Calculated properties

| formula | space group | system | theory | remark | result |
|---|---|---|---|---|---|
| MoTe2 | - | sheet | DFT (r2SCAN) | - | VBM depth below vacuum 5.02 eV |
| YSc$_2$AlN$_4$ | P2/m | - | DFT (PBE) | - | m$_h$* (harmonic average over directions) 0.322 m_e; arithmetic mean of the Voigt and Reuss shear moduli 125.8 GPa; Young's modulus E in the Hill approximation 308.2 GPa |
| Mg$_2$CdZnO$_4$ | P4mm | Cl$_\text{O}$ center (next to 1 Cd, 1 Mg and 4 Zn), 1-in-16 replacement | DFT (PBE) | - | lattice parameter along the a axis 3.058 Å; length of lattice vector c 10.34 Å; average distance from the impurity site to the 6 nearest atoms 2.635 Å; relative variation of the volume per atom 9.532 % |
| SbGaSe2Te | Cm | sheet, 1 layer | vdW-DF2 | doubtful | VBM depth below vacuum 4.81 eV |
| GeP | C2/m | sheet, thickness of 2 layers | HSE06@PBE | - | CBM depth below vacuum 3.89 eV |
| MnSn$_2$(101) | I4/mcm | film thickness 6.2 Å | DFT-LDA | - | work function 4.49 eV |
| Ga2In2AsPSb2 | Pm | - | DFT-LDA | doubtful: so small a gap may close between the k-points | computed VBM–CBM gap 0.02 eV |
| CoFe(10-10) | R-3m | film thickness 4.3 Å | DFT (PBEsol) | - | net magnetic moment μ 2.21 μB per atom |
| Ba₂SeSO₆ | Pm | - | HSE06@PBE | - | computed VBM–CBM gap 5.15 eV |
| Ti2TaAlC2 | P63/mmc | Mg substituting for Ti, 25% Mg | r2SCAN+rVV10 | - | DOS near E$_F$ (about ±0.4 eV) 0.406 states/eV per atom |
| NbMo$_2$(010) | Fmmm | film thickness 4.5 Å | DFT (PBE) | - | work function 4.13 eV |
| ZrO$_2$(100) | P4$_2$/nmc | film thickness 5.4 Å | revTPSS | - | VBM depth below vacuum 4.70 eV |
| rhombohedral MoS$_2$ | - | - | GW (G0W0@LDA) | - | computed VBM–CBM gap 1.17 eV |
| NiCuAl2 | Imm2 | - | DFT (PBE) | doubtful: it includes the strain energy of another functional's geometry | formation energy from the elements -0.29 eV/atom |
| tetragonal WO3 | P4/ncc | (100) surface, 13.2 Å film | DFT (PBEsol) | - | E$_{surf}$ 0.97 J/m2 |
| Si$_2$N$_2$O | - | (110) film, ~9 Å thick, outermost N replaced by P | HSE06@PBE | - | computed VBM–CBM gap 2.92 eV |